Formula	Symmetry	System	Method	Remark	Result	experiment
MgIn3	Pm-3m, No. 221	-	AM05	-	N(E) within ~0.2 eV of EF 0.396 states/eV per atom	-
BeZn3S4	I-42m, No. 121	-	DFT (PBEsol)	-	V/N 17.8 A^3/atom	-
CsInI2	C2/c, No. 15	-	HISS	-	calculated direct gap Eg,dir 3.127 eV	-
Ti2AlN MAX phase	-	(0001) in-plane biaxial strain of +1%, no out-of-plane cell relaxation	optB86b-vdW	-	N(E) within ~0.2 eV of EF 0.483 states/eV per atom; E_strain 2.908 meV/atom; average in-plane stress (σxx + σyy)/2 (tensile > 0) 3.722 GPa	-
ThGeSe	I4/mmm, No. 139	-	HSE06 hybrid DFT	-	V/N 23.9 A^3/atom	-
In2AlGaTe4	I-42m, No. 121	-	HSE06 hybrid DFT	-	V/N 31.1 A^3/atom	-
lead sesquioxide	P21/c, No. 14	-	r2SCAN+rVV10	-	ΔEf -1.16 eV/atom	formation enthalpy -491.7 kJ/mol (298 K)
CsRbGeBr2Cl2	I4mm	-	r2SCAN meta-GGA	-	me* 0.20 mₑ	-
Ga5PAsSb3	R3m, No. 160	(10-10) in-plane biaxial strain of -1.6%	HSE06 hybrid DFT	-	E_strain 5.931 meV/atom; average in-plane stress (σxx + σyy)/2 (tensile > 0) -2.314 GPa	-
ZnCdAlGa3O8	P-1	-	DFT (PBEsol)	-	calculated band-gap energy 1.17 eV	-
Ba2CdCaSe4	P2/m, No. 10	-	AM05	-	me* 0.18 mₑ	-
HfCrPt4	Pmmm, No. 47	-	WC	not the ground state	total magnetic moment per atom 0.31 μB per atom	-